DFT results

When MgZn₂Al₂ (100) [No. 139] (d_slab = 7.7 Å) is calculated with HSEsol, the calculated band gap is 0.00 eV.